First-principles data

We ran r2SCAN+rVV10 on rhombohedral Ni3S2 (10-11) grown on fcc Ni (100) and found that its work of separation is 2.87 J/m², its shortest distance across is 2.16 Å and its contact potential is -0.282 eV.

When cubic TbHg (110) grown on CsCl-type HoHg (110) is calculated with r2SCAN+rVV10, the work of separation is 2.37 J/m², the shortest distance across is 3.20 Å and the contact potential is -0.0654 eV.

When Pnma MoGe2(001) on Fm-3m Cu(100), fit 3 is calculated with r2SCAN+rVV10, the work of separation is 2.87 J/m², the shortest distance across is 2.33 Å and the contact potential is -0.376 eV.

When hexagonal V2AlC (0001) grown on rhombohedral HgIn (01-12) is calculated with r2SCAN+rVV10, the work of separation is 3.06 J/m², the shortest distance across is 2.74 Å and the contact potential is 0.837 eV.